Computed values

| Formula | Symmetry | Theory | Calculated band gap [eV] | observed |
|---|---|---|---|---|
| LaPS | P2₁/m | r2SCAN+rVV10 | 0.48 | - |
| BaY₂Si₃O₁₀ | P2₁/m | r2SCAN | 5.63 | - |
| LiMnAs | R-3m | HSE06 | 1.09 | - |
| ScSn₃ | Pm-3m | r2SCAN | 0.00 | - |
| BaGa2SiSe6 | P1 | HSE06 | 3.15 | BaGa2SiSe6 (trigonal, R3): band gap = 2.88 eV |
| ZrNF | R-3m | HSE06 | 3.42 | - |
| Hf₃GeO₈ | P2/c | DD-r2SCANH with spin-orbit coupling | 6.92 | - |
| Zn₂Si₂As₃P | Fmm2 | r2SCAN | 0.51 | - |